DFT results

Formula	Space group	Functional	Formation energy per atom [eV per atom]
hexagonal perovskite Ba₃MgSb₂O₉	-	HSE	-2.34
Sc₃MgAl	Cmcm, no. 63	GGA-PBEsol	-0.21
Ba₂C	C2/m, no. 12	r²SCAN	0.47
Ag₁₆Ga₈B₈Se₃₁S	P1, no. 1	HSE	-0.37
LaRu₃B₂	P6/mmm, no. 191	GGA-PBEsol	-0.41
Mg₁₂HgZn₂₃O₃₆	Cm, no. 8	r2SCANh	-2.01
Li4Zr3S8	R-3m	r²SCAN	-1.71
SmScO₃	Pnma, no. 62	r²SCAN	-3.83
Cs₃CoBr₅	I4/mcm, no. 140	r2SCAN+rVV10	-1.62
Y₄As₃S	I4/mmm, no. 139	r²SCAN	-1.97
BaSc₂O₂	I4/mmm, no. 139	r2SCAN+rVV10	-2.46
NaAgGe	Pnma, no. 62	r²SCAN	-0.04
Sr₂SnO₄	Pbam, no. 55	r²SCAN	-2.61
warwickite MgGaO(BO₃)	-	HSE	-2.45
ScZr₄Te₈	R3̄m, no. 166	r2SCAN+rVV10	-1.12
Y₄ZnTe₃	Cmcm, no. 63	r2SCAN+rVV10	-1.27